Computed values

crystal; symmetry; method; electron polaron level below the CBM [eV]; self-trapping energy EST for electrons [eV]; depth of the small electron polaron state localised on zirconium [eV]
Li₂ZrTeO₆; R3; r2SCAN; 2.02; 0.63; 0.00